According to r2SCAN+rVV10, TaPt3 in Pm-3m has a density of states within about 0.2 eV of the Fermi level of 1.194 states/eV per atom and a mean Fermi velocity of 2.638 10⁵ m/s.